{"compound": "MnCl2(10-14)", "system": "top Mn atom (originally bonded to 5 Cl) carrying 2 N2H4, 1.58 nm² cell", "method": "r2SCAN+rVV10", "QTAIM charge of the Mn atom [e]": 1.43, "total ligand charge by Bader partitioning [e]": 0.15, "outward atomic displacement of Mn [Å]": 0.43, "shortest bond length between the Mn atom and the surface [Å]": 2.51, "no. of Mn-surface bonds left": 4}
{"compound": "Co(CO)3(NO) adsorbate on the CoSi(100) slab with mixed Co–Si termination and a pre-existing adlayer of 2.6 N(CH3)2 units per nm²", "system": "surface cell area 1.17 nm²", "method": "r2SCAN+rVV10//rev-vdW-DF2", "remark": "the same calculation in rev-vdW-DF2 missed its lab check on clean surfaces; a pose with a barely broken bond is lower; an adsorbed state may be short-lived; it may split as it lands; the slab's lower magnetic state isn't used", "Ead (negative = bound) [eV]": -2.46}
{"compound": "bare Rh(111)", "system": "N atom (bonded to H and 2 C, and to Rh of the surface) of intact adsorbed HNEt2, coverage 1.01 per nm²", "method": "r2SCAN ΔSCF on r2SCAN+rVV10 geometries", "remark": "not checked against measurements", "core-level N 1s binding-energy shift (relative to N bonded to H and 2 C in gaseous HNEt2, after adding the adsorbate-free surface's work function) [eV]": 0.32, "initial-state part of the N 1s shift (relative to N bonded to H and 2 C in gaseous HNEt2, after adding the adsorbate-free surface's work function) [eV]": 3.28, "final-state (screening) part of the N 1s shift (relative to N bonded to H and 2 C in gaseous HNEt2, after adding the adsorbate-free surface's work function) [eV]": -2.96}
{"compound": "antipolar o-ZrO2 (Pbca) with 6.25% of cation sites occupied by Zn and 6.25% by Mo", "system": "cell and ions relaxed to zero stress, single Zr28Zn2Mo2O64 SQS cell", "method": "PBEsol", "remark": "not checked against measurements", "calculated band gap (counting any defect levels) [eV]": 1.9}
{"compound": "gaseous Ru(allyl)Cl(CO)", "system": "name: (allyl)(carbonyl)chlororuthenium", "method": "binary-encounter-Bethe (BEB) theory on G0W0 levels//ωB97X-D3(BJ)", "remark": "not checked against measurements", "electron-impact ionization rate constant (Maxwellian EEDF, Te = 2 eV) [m³/s]": 7.1e-16, "electron-impact ionization rate constant (Maxwellian EEDF, Te = 3 eV) [m³/s]": 5.1e-15, "electron-impact ionization rate constant (Maxwellian EEDF, Te = 5 eV) [m³/s]": 3e-14, "electron-impact ionization rate constant (Maxwellian EEDF, Te = 10 eV) [m³/s]": 1.5e-13}
{"compound": "HfN", "space_group": "Fm-3m, No. 225", "system": "iridium diffusion by exchange with a vacancy, N sublattice, paired with V_N, rich limits at the elemental references or the onset of spontaneous vacancy formation, other compounds not considered", "method": "optB86b-vdW on r2SCAN geometries", "remark": "the same calculation in r2SCAN missed its lab check; diffusion in real samples may be far faster", "activation energy for diffusion including vacancy formation in the hafnium-rich limit [eV]": 3.28, "activation energy for diffusion including vacancy formation in the nitrogen-rich limit [eV]": 4.94}
{"compound": "Si", "system": "O_i-S_Si complex, spin state with total moment 1 μB for defect charge +1 and 0 μB for defect charge 0, metastable form of the defect at charge 0", "method": "DD-r2SCAN", "remark": "from an extrapolated curve; such values missed their lab check", "Franck–Condon relaxation energy in charge state 0 after a vertical transition from charge state +1 [eV]": 0.16, "electron–phonon coupling strength (Huang–Rhys factor) in charge state 0, from the geometry of charge state +1": 9.7}
{"compound": "InSb", "system": "point defect Se_Sb, atoms exchanged with reservoirs of the pure elements", "method": "HSE06", "remark": "an unsure finite-size correction; not checked against measurements", "defect formation energy at mid-gap [eV]": -0.68, "energetically most favorable charge state, Fermi level halfway between VBM and CBM [e]": 1, "defect formation energy of the +1 charge state for EF at the valence band edge [eV]": -0.86}
{"compound": "AlAs", "system": "point defect Ti_Al, net spin moment: 0 μB for charge +1, 1 μB for charge 0", "method": "DD-r2SCAN", "(+/0) level relative to the valence band maximum [eV]": 0.82, "donor ionization energy (+/0) [eV]": 1.53}
{"compound": "non-crystalline Ga2O3", "system": "O atom (of a hydroxyl; neighbours Ga at 1.88 Å (which has 4 O), Ga at 1.96 Å (6 O); H at 0.978 Å; 0.98 Å from the defect) at interstitial H (charge +1; as a hydroxyl; nearest metals Ga at 2.4 Å, Ga at 2.5 Å, Ga at 2.5 Å, Ga at 2.6 Å and Ga at 3.0 Å), broadened by 1 eV, energy scale aligned to the experimental peak of ZnO", "method": "LAK with a full core hole on r2SCAN geometries", "remark": "not checked against measurements; a learned potential made the glass", "peak absorption cross section at the oxygen K edge (1st peak out of 2) [Mb]": 1.52, "X-ray absorption cross-section σ at the 2nd of 2 O K-edge peaks [Mb]": 0.98}
{"compound": "CSi", "space_group": "F-43m, No. 216", "system": "B dopant on the Si sublattice at the C-core Lomer dislocation (pure edge), Burgers vector 1/2⟨110⟩, line along ⟨110⟩, glide plane (001), core structure: 5/7 ring, one defect per 12.3 Å of line", "method": "dielectric-dependent r2SCAN hybrid on r2SCAN geometries", "remark": "the same calculation in r2SCAN missed its lab check in Si; the crystal between the cell's cores is strongly sheared", "dislocation binding energy with the Fermi level at the middle of the band gap, positive if attractive, defect charge -1 in the bulk and 0 at the dislocation core [eV]": 1.17}
{"compound": "Si0.5Ge0.5(100)-(2×1), with one H on each dimer atom", "system": "etch step (*Ge)2(*SiH)Ge• + CF4(g) → (*Ge)2(*SiH)GeF + CF3(g) (the dangling bond taking F from CF4), 1.22 nm² cell", "method": "r2SCAN+rVV10", "remark": "one random arrangement of the alloy", "Ge-F distance at the transition state (a bond that the reaction forms) [Å]": 2.06, "scissile F–C bond length in the transition structure [Å]": 1.78, "lower limit on the imaginary-mode frequency νi at the saddle point [cm^-1]": 579}
{"compound": "a-InGaZnO (In:Ga:Zn = 10:1:1)", "system": "H atom (neighbours In at 1.74 Å (which has 4 O); nearest O at 2.71 and 2.75 Å) at an O vacancy with one H 2.5 Å away (charge -1; as H on metal; the missing O was bonded to 3 In and 1 Ga; the metals nearest to the vacant site are Ga at 1.6 Å, In at 2.1 Å, In at 2.2 Å, In at 2.4 Å and In at 3.6 Å)", "method": "HSE06 on r2SCAN geometries", "remark": "such values missed their lab check, which had only other elements; a learned potential made the glass; the structure isn't a minimum in HSE06; metals trap two of the electrons, and in HSE06 such forms are almost never as stable as charge +1", "electric quadrupole coupling constant C_Q of the ²H nucleus [MHz]": 0.057, "EFG asymmetry parameter η": 0.02}
{"compound": "α-Al2O3", "space_group": "R-3c, No. 167", "system": "point defect Mo_Al, charge 0, spin 3/2, about C3 symmetry, nucleus: Al with 6 O at 1.84 to 1.97 Å, 2.84 Å from the atom with the most spin, mean of 3 alike", "method": "DD-PBE0 on HSE06 geometries", "remark": "the isotropic part lacks core polarization", "²⁷Al isotropic hyperfine coupling constant [MHz]": 2.69, "²⁷Al anisotropic hyperfine constant b (A∥ = a + 2b) [MHz]": 0.71}
{"compound": "a Si dangling bond (backed by two Si and one O) near the interface of HfO2/SiO2 on Si(001) (model 2)", "system": "0.5 Å into the Si from interface 1, the upper (001) face of Si against SiO2, total charge 0, reaction: Si• + HF → Si-F + H", "method": "r2SCAN+rVV10", "remark": "one path at one site in one model; the released atom ends up bonded, not free; the reactants have a lower arrangement; not checked against measurements", "forward reaction barrier [eV]": 0.89, "energy difference between final and initial states, E_f − Ei [eV]": -2.11}
{"compound": "MgO", "system": "Ti_Mg-N_O complex, charge -1, spin 1, about C2 symmetry, nucleus: O with 6 Mg at 2.06 to 2.14 Å, 4.71 Å from the atom with the most spin, mean of 2 alike", "method": "HSE06", "¹⁷O Fermi contact term [MHz]": -0.93, "axial component of the ¹⁷O hyperfine tensor, (A∥ − A_iso)/2 [MHz]": -0.15, "eQV_zz/h at the ¹⁷O nucleus [MHz]": 0.45, "EFG asymmetry parameter η": 0.38, "Voronoi atomic spin population ρ [electrons]": 0.001, "p-orbital spin population in the atom's PAW sphere [electrons]": 0.001}
{"compound": "glassy Si2N2O", "system": "reaction Si-N + HCl → Si-Cl + H-N of one molecule with one Si-N bond, for a single 1.72 Å bond selected for its low transition-state energy, attacked Si coordinated by 1 O and 3 N, leaving N by 3 Si at 87° and 122° to that bond", "method": "r2SCAN+rVV10", "remark": "not checked against measurements; a learned potential made the glass", "energy of the pre-reaction complex relative to the gas-phase molecule and the bare glass [eV]": 0.26}
{"compound": "Co", "space_group": "Fm-3m, No. 225", "system": "atomic chlorine adsorbed on the (111) surface, vicinal (332) face without reconstruction, 11.3 Å terraces separated by close-packed B ledges (triangular microfacets), one Cl per 7.3 Å of ledge, occupying an fcc hollow at the centre of the terrace and bonding to 3 terrace Co", "method": "RPBE on rescaled PBEsol geometries", "remark": "not checked against measurements", "E − E(most stable terrace site) [eV]": 0.01}
{"compound": "a-InGaZnO (In:Ga:Zn = 1:1:4)", "system": "O atom (bonded to 1 In, 1 Ga and 1 Zn; 3.31 Å from the defect) at an O vacancy holding two H (charge +2; as one H on metal and a hydroxyl; the missing O was bonded to 2 In and 2 Zn; nearest metals In at 1.9 Å, Zn at 2.1 Å, Zn at 2.2 Å, Ga at 3.1 Å and In at 3.2 Å)", "method": "LAK on r2SCAN geometries", "remark": "such values missed their lab check; a learned potential made the glass", "oxygen-17 quadrupolar coupling C_Q [MHz]": 2.33}
{"compound": "vacuum-separated ZrO2 (101) slab containing 6 cation planes and constructed from the tetragonal structure (space group P42/nmc)", "system": "hkl with respect to a = 3.6 Å, b = 3.6 Å, c = 5.2 Å, both faces with 2 adsorbed H2O, 2 Al on Zr sites and 1 O vacancy per 45 Å² supercell, dopants at the film centre", "method": "r2SCAN+rVV10", "remark": "not checked against measurements; the doped film is only metastable", "average change in bond vectors upon doping, cation layer 1 counted inward from the surface, mean over both sides [Å]": 0.17, "average change in bond vectors upon doping, cation layer 2 counted inward from the surface, mean over both sides [Å]": 0.21, "average change in bond vectors upon doping, cation layer 3 counted inward from the surface, mean over both sides [Å]": 0.42}
{"compound": "Ir(EtCp)(chd) adsorbed on Ir(100)", "system": "chd: 1,3-cyclohexadiene", "method": "rev-vdW-DF2", "remark": "this method missed its lab check; an adsorbed state has a lower form, perhaps behind a barrier", "Ead (negative = bound) [eV]": -1.62, "formation energy (reference species: Ir(s), CH4(g), H2(g)) [eV]": 12.57}
{"compound": "gas-phase silyl group transfer between GaF3 and Si2Cl6 producing Ga(SiCl3)F2 and SiCl3F", "method": "CCSD(T)//ωB97X-D3(BJ)", "remark": "not checked against measurements", "ΔH_rxn at 298 K [kJ/mol]": -96.6}
{"compound": "ordered Hf0.5Zr0.5O2", "space_group": "Pc, No. 7", "system": "H_i-Y_Hf complex, polar orthorhombic phase, alternating Hf/Zr (001) layers, charge state -2", "method": "r²SCAN", "remark": "such values missed their lab check, which had only other elements; the frozen core may make Hf's shifts 10 to 20% too large", "ΔEB(Hf 4f) w.r.t. perfect bulk (initial-state approx., 1 atom, 2.7 Å from defect center) [eV]": -0.18}
{"compound": "a-InGaZnO4 terminated by OH at an areal density of 6.9 nm⁻²", "system": "band of the bend of OH bonded to Ga (one mode per cell) at the reacting site after the step O-H* + Si(OEt)4 → O-Si(OEt)3* + EtOH, cell area 1.2 nm²", "method": "PBEsol", "remark": "not checked against measurements; one small patch, and a learned potential made the glass; the product may have lower forms; rough, from few k-points", "in-plane infrared intensity Ix + Iy per cell [km/mol]": 1.5}